Calculations on the product complex of the gas-phase protolysis Ir(EtCp)(chd) + HI → Ir(chd)I + EtCpH (singlet; EtCpH: 1-ethylcyclopentadiene, chd: 1,3-cyclohexadiene) with ωB97X-D3(BJ) yield an interatomic distance R(Ir-C) for the bond cleaved during the reaction of 2.14 Å, a Mayer bond order of the reaction's scissile Ir–C bond of 2.13, an interatomic distance R(H-I) for the bond cleaved during the reaction of 2.76 Å, a Mayer bond order of the reaction's scissile H–I bond of 0.00, a d(Ir–I) for the bond formed by the reaction of 2.66 Å and a Mayer bond order (MBO) of the Ir–I bond created during the reaction of 0.77.
With r2SCAN with a full core hole, we obtain for an O atom (neighbours Zn at 1.94 Å (which has 3 O), Zn at 1.96 Å (4 O), Zn at 2.11 Å (4 O), Zn at 2.26 Å (4 O); 2.72 Å from the defect) at an O vacancy (charge 0; the missing O was bonded to 1 In, 1 Ga and 2 Zn; nearest metals Ga at 1.7 Å, Zn at 1.7 Å, In at 1.8 Å, Zn at 2.3 Å and In at 3.4 Å) in amorphous oxide with a metal composition of In:Ga:Zn = 1:1:2 (remark: such values missed their lab check; a learned potential made the glass) a change in oxygen K-edge X-ray absorption onset energy from that of the same atom without the defect of -0.12 eV and a ΔE_centroid (O K-edge XAS, relative to the same atom without the defect) of -0.24 eV.
With RPBE//rev-vdW-DF2, we obtain for the surface reaction CH3N(CH)CH_ads → CH3NCH_ads + CH_ads over Ir(111) (remark: not checked against measurements) a ΔE of reaction with adsorbates at infinite separation of -0.48 eV.
Calculations on Al on Hf's site next to interstitial H in monoclinic HfO2 in P21/c (charge -1, spin 1/2, about C1 symmetry, nucleus: O with 4 Hf at 2.12 to 2.28 Å, 2.16 Å from the atom with the most spin) with DFT-HSE06 (remark: this charge is never the stable one) yield a smallest-magnitude principal value of the ¹⁷O hyperfine tensor of 2.57 MHz, an oxygen-17 hyperfine interaction tensor eigenvalue with the middle absolute value of 3.92 MHz, a ¹⁷O HFC principal value A_ii (greatest in magnitude) of -17.1 MHz and a core spin-polarisation contribution to A_iso(¹⁷O) of 3.90 MHz.
Calculations on [NbO(O2)(OH)(H2O)3] (solvent: water) (pentagonal bipyramidal, singlet, ligand bound by 2 O; ligand, in any protonation state: peroxide) with B3LYP-D4/C-PCM with 12 explicit outer waters yield an average Nb–O bond distance to the ligand of 2.018 Å, an average niobium–oxo bond length of 1.761 Å, a mean Nb–OH bond distance of 2.015 Å, an average niobium–water bond length of 2.248 Å, a n_HB donated to outer-shell waters of 6 and a number of H-bonds accepted by the solute from the outer waters of 6.
With HSE06-D3(BJ)//r2SCAN+rVV10, we obtain for the reaction Ti(HCOO)4* + 4 H* (on O) → Ti vacancy holding 4 H + Ti(HCOO)4(g) at a top Ti atom (originally bonded to 5 O) on unmodified anatase TiO2(101) (simulation cell with a 1.55 nm² cross-section parallel to the surface) (remark: not checked against measurements; the last uptake includes an O atom's return to its site) an E_des(etch product) of 3.98 eV.
Calculations on the 4-formula-unit SrTiO3 perovskite supercell with 1 Ba substituted for Sr ((111) film at -2% biaxial strain, space group Pm, pseudocubic axes a ≤ b ≤ c, single domain at 0 K and fixed strain) with DFT (LDA) (remark: the same calculation in r2SCAN+rVV10 missed its lab check; functionals disagree on how polar it is; for one orientation of the dopants; the cell is polar, so this may be a frozen ferroelectric's response; omits the quantum motion that keeps real SrTiO3 non-polar) yield a smallest eigenvalue of the static dielectric tensor of 214, a middle eigenvalue of the static dielectric tensor of 238 and a max. principal static k-value of 401.
Calculations on B in place of one N atom 4.3 Å below the TiN(100) surface with rev-vdW-DF2 (remark: this method missed its lab check on pure metals) yield a substitution energy (B taken from gaseous BH3 minus 3/2 H2, N returned to gaseous NH3 minus 3/2 H2) of 0.78 eV.